DFT results

At the r²SCAN+rVV10 level, InTlCo3O8 in Cm shows a calculated band gap of 0.00 eV. At the SevenNet-l3i5 (machine-learned potential) level, VPd in Pnma (remark: without LO-TO splitting) shows a highest zone-center phonon frequency of 243 cm⁻¹. According to PBEsol, FeNiTi2O6 in R3 has a density of states within about 0.4 eV of the Fermi level of 0.510 states/eV per atom, a spin polarisation near the Fermi level of -99.86 %, a largest spin moment on one atom of 3.604 μB and an energy of mixing from NiTiO3 and FeTiO3 in the R-3 structure of 11.22 meV/atom. According to r2SCAN, Pt substituting for Si in SiN2 in Pa-3 (1 in 8) (remark: doubtful) has a substitution energy of 4.35 eV.